Simulation summary

formula & symmetry & system & theory & remark & substitution energy [eV] \\
\hline
AlAs₂In₃P₂ & No. 38 & tin substituting for indium (site 2 of 2), 1 of 12 replaced & HSE06 & doubtful: it includes the strain energy of another functional's geometry & 1.48 \\
Pt₃W & No. 194 & molybdenum substituting for tungsten, 1 of 6 replaced & SevenNet-l3i5 (machine-learned potential) & - & -0.12 \\
BaMnAl3 & Pm-3m & Ca substituting for Ba, 1 in 8 & r2SCAN & - & -0.02 \\
Ca₂Cu₄Mg & No. 140 & scandium substituting for magnesium, 1 of 4 replaced & HSE06 & - & 0.04 \\